Calculated properties

Crystal	Symmetry	Case	Functional	Remark	²⁷Al quadrupolar coupling constant [MHz]	net spin within the atom's Voronoi cell [electrons]
wurtzite aluminium nitride	-	As_{N}, charge +1, spin 1/2, about C3v symmetry, nucleus: Al with 3 N at 1.85 to 1.88 Å and 1 As at 2.27 Å, 2.27 Å from the atom with the most spin, mean of 3 alike	DD-PBE0 on HSE06 geometries	-	6.93	0.013
alpha-aluminum(III) oxide	R-3c	Mg_{Al}-H_{i} associate, charge -1, spin 1/2, about C3 symmetry, nucleus: Al with 6 O at 1.88 to 1.97 Å and 1 H at 1.91 Å, 1.91 Å from the atom with the most spin	DD-PBE0 on HSE06 geometries	this charge is never the stable one	0.99	0.003